gaseous CrO2, name: chromium dioxide; ωB97M-V//ωB97X-D3(BJ); chromium 4s content of the orbital containing the added electron in the relaxed negative ion 42 %; chromium 3d content of the orbital containing the added electron in the relaxed negative ion 32 %; oxygen 2p content of the orbital containing the added electron in the relaxed negative ion 16 %; proportion of the added electron's orbital lying outside the occupied shells of the free atoms at the optimized anion geometry 10 %; rms radius of the added electron's orbital at the anion equilibrium geometry 1.6 Å